crystal & symmetry & system & functional & remark & energy of formation [eV/atom] & experiment \\
\hline
AuIn & No. 62 & - & DFT-PBEsol & - & -0.22 & AuIn (phase not stated): formation enthalpy -0.234 eV/atom (298.15 K) \\
tantalum disilicide & No. 62 & - & TM & doubtful: it includes the strain energy of another functional's geometry & -0.53 & TaSi2 (P6222): formation enthalpy -27.9 kcal/mol (298 K) \\
ScAg4Sn & No. 216 & - & DFT-PBEsol & - & -0.13 & - \\
Cu3Sn & No. 194 & - & DFT-HSE06 & doubtful: it includes the strain energy of another functional's geometry & -0.05 & Cu3Sn (phase not stated): formation enthalpy -30.1 kJ/mol, or -0.0781 eV/atom \\
MnCrB4 & P6/mmm & 2 + 2 superlattice & BEEF-vdW & doubtful & -0.33 & - \\
TiCo2AsP & P3m1 & 1 + 1 superlattice & RPA@r²SCAN & - & -0.53 & - \\
RbCu2Cl2I & No. 11 & - & SevenNet-l3i5 (machine-learned potential) & doubtful: it relaxed to a cell whose proportions differ from the given one's by over 8% & -0.92 & - \\
Ta2NiRh & No. 25 & 3 + 3 superlattice & r²SCAN+rVV10 & - & -0.29 & - \\
Mg4Ru2CuAg & No. 123 & 1 + 1 superlattice & rMS-RPBEl & doubtful: it includes the strain energy of another functional's geometry & 0.01 & - \\
Ca4Mg3Cd & Im-3m & - & r²SCAN+SOC & - & -0.15 & - \\
beta1-trinickel silicide & - & - & DFT-r2SCAN & - & -0.44 & formation enthalpy -149 kJ/mol (298 K) \\
A15 Mo3Pt & - & - & DFT-PBEsol & - & -0.14 & - \\